DFT results

* O-vacancy defect near the Al2O3–In0.5Ga0.5As(001) (cation-terminated) interface, 1.0 Å into the amorphous Al2O3 from interface 1, the upper cation-terminated (001) face of In0.5Ga0.5As against Al2O3, total charge 0, reaction: the O vacancy + H2 → 2 H on its cations: RPBE (remark: one path at one site in one model; not checked against measurements) Ea (forward) 0.34 eV, Ea,rev 1.44 eV, energy change of the reaction (products minus reactants) -1.10 eV
* regular Si-O bond near the SiO2/4H-SiC(11-20) interface, 0.2 Å into the 4H-SiC from interface 1, total charge 0, reaction: Si-O + H2 → Si-H + H-O: HSE06 (remark: one path at one site in one model; not checked against measurements) Ea (forward) 3.12 eV, Ea,rev 1.44 eV, energy change of the reaction (products minus reactants) 1.68 eV